First-principles data

- C2H5 adsorbed on the (110) face of molybdenum with an existing adlayer of 2.3 EtCp/nm², simulation cell of 1.75 nm² in the surface plane: rev-vdW-DF2 shortest C–Mo bond length between adsorbate and surface 2.26 Å, shortest H–Mo bond length between adsorbate and surface 2.12 Å, r_max(C–H), adsorbate-internal bonds 1.15 Å, C-C bond length of the adsorbed species 1.52 Å